Calculated properties

Crystal	Theory	Result
SmRh(100)/GaO2H(100)	r2SCAN+rVV10	shortest nearest-neighbor distance across the interface 2.38 Å; interface dipole 0.27 eV
TaO2(110)/KPrS2(0001)	r2SCAN+rVV10	shortest nearest-neighbor distance across the interface 2.59 Å; interface dipole 1.39 eV
Hf(10-10)/6H SiC(10-10)	r2SCAN+rVV10	shortest nearest-neighbor distance across the interface 2.20 Å; interface dipole -1.09 eV
GaP(110)/trigonal GeO2(10-10)	r2SCAN+rVV10	shortest nearest-neighbor distance across the interface 1.79 Å; interface dipole -1.44 eV
Fm-3m TaN(100) on Pmn21 Cu2HgSiS4(010)	r2SCAN+rVV10	shortest nearest-neighbor distance across the interface 2.53 Å; interface dipole -2.02 eV
YPd3(111)/SrCaSn(001)	r2SCAN+rVV10	shortest nearest-neighbor distance across the interface 2.72 Å; interface dipole 1.57 eV
AlTi4N3(0001)/triclinic HfZrO4(001) [baddeleyite (001)]	r2SCAN+rVV10	shortest nearest-neighbor distance across the interface 1.87 Å; interface dipole 0.87 eV
P6/mmm AlB2(0001) on R-3c Ga2O3(0001)	r2SCAN+rVV10	shortest nearest-neighbor distance across the interface 1.87 Å; interface dipole 0.92 eV
In(110)/Ge2ON2(110)	r2SCAN+rVV10	shortest nearest-neighbor distance across the interface 2.14 Å; interface dipole -0.43 eV
Cu(100)/ZnSe(100)	r2SCAN+rVV10	shortest nearest-neighbor distance across the interface 2.39 Å; interface dipole -1.74 eV
Fm-3m Ag(111) on Aea2 Si2CN4(100)	r2SCAN+rVV10	shortest nearest-neighbor distance across the interface 2.30 Å; interface dipole -0.77 eV
ScB12(100)/ZnGeN2(010)	r2SCAN+rVV10	shortest nearest-neighbor distance across the interface 1.47 Å; interface dipole 0.56 eV
RuAl(100)/B4C(010)	r2SCAN+rVV10	shortest nearest-neighbor distance across the interface 1.94 Å; interface dipole -0.43 eV
Ni3P(110)/MgO(100)	r2SCAN+rVV10	shortest nearest-neighbor distance across the interface 2.17 Å; interface dipole 2.26 eV
TaP(103)/La2SiO5(10-1)	r2SCAN+rVV10	shortest nearest-neighbor distance across the interface 1.96 Å; interface dipole 1.76 eV
HoS(100)/TiSi2(010) [Cmcm]	r2SCAN+rVV10	shortest nearest-neighbor distance across the interface 2.81 Å; contact potential difference Φ(film) − Φ(substrate) -2.93 eV
Ta(110)/LiTaO3(11-20)	r2SCAN+rVV10	shortest nearest-neighbor distance across the interface 2.08 Å; interface dipole 0.86 eV
Os(0001)/RuAl2(001)	r2SCAN+rVV10	shortest nearest-neighbor distance across the interface 2.69 Å; interface dipole 0.82 eV
Nb3Pt(110)/YCrO3(100)	r2SCAN+rVV10	shortest nearest-neighbor distance across the interface 2.02 Å; interface dipole -0.27 eV
Cr3Si(110)/cubic ZnS(110)	r2SCAN+rVV10	shortest nearest-neighbor distance across the interface 2.22 Å; interface dipole -0.34 eV
Sr2Ru3O10(100)/AlGa3N4(010) [wurtzite (11-20)]	r2SCAN+rVV10	shortest nearest-neighbor distance across the interface 1.78 Å; interface dipole -1.50 eV
TiSi2(010) [Cmcm]/InGa3N4(010) [wurtzite (11-20)]	r2SCAN+rVV10	shortest nearest-neighbor distance across the interface 1.80 Å; interface dipole 0.19 eV
TaO2(100)/RbSmS2(10-14)	r2SCAN+rVV10	shortest nearest-neighbor distance across the interface 2.26 Å; interface dipole 2.49 eV
NiSb2(010)/TiNb3O6(10-11)	r2SCAN+rVV10	shortest nearest-neighbor distance across the interface 2.09 Å; interface dipole 0.22 eV